{"compound": "hexagonal Hf(0001)/cubic HfRu(110) interface", "method": "r2SCAN+rVV10", "ideal work of separation (W_sep) [J/m^2]": 4.19, "d_min (film–substrate) [angstrom]": 2.63, "junction contact potential [eV]": 0.134}